1. gas-phase reaction VBr4 + NH3 → VBr3(NH2) + HBr: ωB97M(2)//ωB97M-V (remark: not checked against measurements; the barrier from the reactants' complex may be much higher) one-step enthalpic barrier at 298 K, measured from the isolated reactants 82.3 kJ mol⁻¹
2. gas-phase dissociative electron attachment e⁻ + c-C4H7F → C4H6F (SMILES F[C]1CCC1) + H⁻, parent molecule: fluorocyclobutane: PBE0-D3(BJ)//ωB97X-D3(BJ) (remark: not checked against measurements) thermodynamic energy threshold E_thr at 0 K 3.43 eV
3. dissociative ionization of gaseous AlF(OH)₂ to AlF(OH)⁺ + OH + 2e⁻ by electron impact: PBE0-D3(BJ)//ωB97X-D3(BJ) (remark: not checked against measurements) thermodynamic energy threshold E_thr at 0 K 13.29 eV
4. m-hafnium dioxide, Os at the Hf position, in its lowest form at each charge: DFT-HSE06 (remark: the supercell may bias an open shell's anisotropy; not checked against measurements) change in defect formation energy at -1.5% volumetric strain under hydrostatic deformation, charge state +1, Fermi level at the VBM -36 meV, change in defect formation energy at +1.5% volumetric strain under hydrostatic deformation, charge state +1, Fermi level at the VBM 22 meV, formation energy at -2% (001) biaxial strain relative to the unstrained crystal, charge state +1, Fermi level at the valence band maximum -348 meV, formation energy at +2% (001) biaxial strain relative to the unstrained crystal, charge state +1, Fermi level at the valence band maximum 228 meV, strain-induced shift in formation energy for charge state q = +1 with E_F at the valence band maximum, uniaxial stress along [100], ε = -1% -42 meV, strain-induced shift in formation energy for charge state q = +1 with E_F at the valence band maximum, uniaxial stress along [100], ε = +1% 42 meV
5. the gas-phase reaction BH2I → BH2 + I: PBE0-D3(BJ) B-I bond length to the leaving ligand in the reactant 2.100 angstrom, sum of Wiberg-Mayer bond orders to the leaving ligand 1.42, relaxed force constant of the dissociating bond 244 N/m, net Bader charge on the leaving group in the reactant -0.35 e, unrelaxed electronic dissociation energy 401 kJ mol⁻¹
6. wz-ZnO with Mg on 50% of all cation sites, ordered into alternate cation layers along c, stress-free, Zn24Mg24O48 cell: r2SCAN+rVV10 cell volume per cation 23.43 Å³, ratio of the c to the a lattice parameter 1.570, mean wurtzite internal parameter u 0.3871
7. bare Mo(110) surface, Si atom (in SiH; bonded to H, and to 4 Mo of the surface) of reacted SiH2 (split into SiH (on Mo) and H (on Mo)), coverage 0.89 per nm²: RPBE ΔSCF on r2SCAN+rVV10 geometries (remark: not checked against measurements; other products may be lower) work-function-corrected Si 2p3/2 binding energy shift vs. Si with 2 bonded H neighbours in SiH₂ vapour (Φ of the adsorbate-free surface added) -5.11 eV
8. w-aluminium nitride, N vacancy defect, charge -1: DFT-r2SCAN (remark: the ground state's spin is unsure; leaves out electrons in basins with no nucleus) average net Bader charge of 5 nitrogen atoms at a distance of 3.2 Å from the defect centre -2.42 e, Bader atomic charge at a single N site (distance to defect centre: 3.3 Å) -2.43 e, Bader atomic charge at a single Al site (distance to defect centre: 4.8 Å) 2.40 e
9. gas-phase dissociative electron attachment e⁻ + RhCp(CO)(PF3) → RhCp(CO)⁻ + PF3: B2GP-PLYP-D3(BJ)//ωB97X-D3(BJ) (remark: not checked against measurements) thermodynamic energy threshold E_thr at 0 K 1.00 eV
10. the reaction TaCp(CO)3* → Ta(CO)3* + (Cp)* on Al-terminated Al3Ta(110): RPBE//rev-vdW-DF2 (remark: this method puts whole depositions too far uphill) reaction energy relative to isolated adsorbed species, without coadsorbate interactions -0.37 eV
11. amorphous indium gallium zinc oxide with an atomic ratio of In:Ga:Zn = 2:1:3, O atom (bonded to 2 In, 1 Ga and 1 Zn at 1.93 to 2.27 Å), defect-free, quenched sample 1: DFT-r2SCAN (remark: such values missed their lab check; a learned potential made the glass) ¹⁷O quadrupolar coupling constant C_Q -2.44 MHz, EFG tensor asymmetry 0.30
12. H-covered Si(001)-(2×1) with rebonded SB step edges, apart from the reacting sites, reaction Si2H6(g) → SiH3* + SiH3* (dissociative adsorption; SiH3 goes to the Si atom and SiH3 to the Ge atom) at two neighbouring rebonded atoms at a step's foot (bare Si and bare Ge), 4.73 nm² cell: transition-state theory on rev-vdW-DF2//r2SCAN+rVV10 (remark: r2SCAN+rVV10 missed its lab check on barriers) log10 of the reaction rate per free site in s⁻¹ from the gas at 1 Torr and 400 °C 4.0, log10 of the reaction rate per free site in s⁻¹ from the gas at 1 Torr and 600 °C 3.6, log10 of the reaction rate per free site in s⁻¹ from the gas at 1 Torr and 800 °C 3.3, log10 of the reaction rate per free site in s⁻¹ from the gas at 1 Torr and 1000 °C 3.2, log₁₀ of the first-order rate constant for reaction from the adsorbed state, in s⁻¹, at 400 °C 9.4, log₁₀ of the first-order rate constant for reaction from the adsorbed state, in s⁻¹, at 600 °C 10.1
13. clean (110) face of AlAs, reaction Sb (adatom) + As (top layer) → Sb (top layer) + As (adatom) (an adatom's exchange into the top layer), 1.36 nm² cell: transition-state theory on RPBE//r2SCAN+rVV10 (remark: not checked against measurements; a lower path may exist) log10 of the rate constant in s⁻¹ at 400 °C 2.4, log10 of the rate constant in s⁻¹ at 550 °C 4.2, log10 of the rate constant in s⁻¹ at 700 °C 5.5
14. the gas-phase reaction InBr3(CO) → InBr3 + CO: PBE0-D3(BJ) (remark: this method missed its lab check) BDE_298 28.1 kJ mol⁻¹, molar reaction entropy Δ_rS_m at 298 K and 1 bar 123 J/(mol K)
15. porous low-k organosilicate glass (SiCOH) with two methyl groups per three Si atoms (simulated as Si₂₇C₁₈O₄₅H₅₄), reaction Si-O + H2 → Si-H + H-O of one molecule with one Si-O bond, lowest found in a search over such bonds: rev-vdW-DF2 on r2SCAN+rVV10 geometries (remark: the same calculation in r2SCAN+rVV10 missed its lab check on reaction energies; the glass is a bond-switching model) ΔE_r with respect to the isolated gas molecule and the empty glass host (exothermic if < 0) 0.90 eV
16. Rh (Fm-3m), H migration by the interstitial mechanism, path: the lowest for long-range travel: DFT-PBEsol (remark: this method missed its lab check) lowest eigenvalue of the saddle-point elastic dipole tensor relative to the orientation-averaged ground state (positive for lattice expansion) -1.0 eV, middle principal value of the elastic dipole difference between the transition state and the orientational average of the ground state, positive for expansion 3.8 eV, highest principal value of the activation elastic dipole tensor (saddle point minus orientation-averaged ground state, positive for expansion) 3.8 eV
17. clean W(110) vs. a-Si₃N₄ bearing 4.3 NH₂/nm² and 4.3 NH/nm², initial uptake of MoCl5 after the inhibitor 1-hexene (100 Pa; a layer with a one-molecule gap in each cell wherever it stays), precursor at 10 Pa: transition-state theory on rev-vdW-DF2//r2SCAN+rVV10 (no better than guessing on published processes) (remark: this method missed its lab check on sticking probabilities; first steps on ideal surfaces, not a film's selectivity; one patch of a glass that a learned potential made; the limits are for a further step that takes 1 s or no time; the slab has a lower form; this approach missed its lab check on selectivity; uptake on Si3N4 may be too high; uptake on W(110) is rough) lower bound on log10 of the ratio of uptake rates, W(110) to Si₃N₄, at 550 °C -3.3, maximum log10 ratio of uptake rates, W(110) over Si₃N₄, at 550 °C (upper bound) 1.4
18. the gas-phase reaction SiI3CH2CHCH2 → SiI2CHCHCH2 + HI: ωB97M(2)//PBE0-D3(BJ) (remark: not checked against measurements) molar reaction enthalpy at 298 K 287.9 kJ mol⁻¹
19. α-cristobalite SiO₂(101) with 4.9 single Si-OH groups per nm², reaction B-O-H* + HfCl4 → B-O-HfCl3* + HCl (next cycle's ligand exchange; following O-H* + BCl3 → O-BCl2* + HCl and then O-BCl2* + H2O → O-BCl(OH)* + HCl and then O-BCl(OH)* + H2O → O-B(OH)2* + HCl; the grafted B is bonded to one O of the surface), 1.63 nm² cell: r2SCAN+rVV10 ΔE_ZPE of the intrinsic activation barrier (adsorbed state → TS) -0.15 eV, ZPE correction to the apparent activation barrier, measured from the separated reactants -0.14 eV, ZPE correction to the adsorption energy of the unreacted adsorbed state 0.01 eV, ZPE(separated products) − ZPE(separated reactants) -0.15 eV
20. water-induced Si–Si bond scission in the Si(OH)₃-SiH₃ cluster model of silicon in aqueous solution, 6 further explicit waters, in pure water, associative path: r2SCAN-D4/SMD//B3LYP-D4 (remark: this method missed its lab check) ΔG‡ at 25 °C (maximum rise in G from the reactants or any prior minimum) 82.0 kJ mol⁻¹, log10(k_Eyring/s⁻¹) per bond at 25 °C in pure water -1.6
21. amorphous In-Ga-Zn oxide (In:Ga:Zn = 1:1:2), O atom (bonded to 2 In, 1 Ga and 1 Zn; 3.99 Å from the defect) at an O vacancy (charge 0; the missing O was bonded to 3 In and 1 Zn; nearest metals In at 1.8 Å, Zn at 1.8 Å, In at 2.2 Å, In at 2.9 Å and Zn at 3.7 Å): HSE06 on r2SCAN geometries (remark: such values missed their lab check; a learned potential made the glass) ¹⁷O quadrupolar coupling constant C_Q -3.16 MHz
22. single Pt atom on unsupported pristine trigonal-prismatic (1H) monolayer MoS₂ at 4% equibiaxial tensile strain: r2SCAN+rVV10 (remark: not checked against measurements; assumes that the spin changes freely) barrier to cross the sheet from its landing position 1.99 eV
23. pristine Co(0001), reaction MoO2Cl2 → MoO2Cl* + Cl* at a full inhibitor layer of ethanol (bound by EtOH → C2H5O* + ½ H2; 5.4 per nm²), less one molecule per cell,, 1.47 nm² cell, gas at 10 Pa: transition-state theory on r2SCAN+rVV10 (remark: not checked against measurements; a higher saddle may lie on the way; the reference layer relaxed to a lower form; with estimated vibrations) base-10 logarithm of the per-site forward rate in s⁻¹ at 400 °C, assuming no reverse reaction 4.2
24. BH₂OC(CH₃)(CHC(CH₃)(O)) surface species on Ir(211): rev-vdW-DF2 (remark: this method missed its lab check on binding energies; a bond is so stretched that an adsorbate may be little more than its pieces; some starts fell apart, so it may be short-lived) harmonic free energy of adsorption at 10 Pa and 200 °C -1.36 eV, harmonic free energy of adsorption at 10 Pa and 300 °C -1.07 eV, harmonic free energy of adsorption at 10 Pa and 400 °C -0.79 eV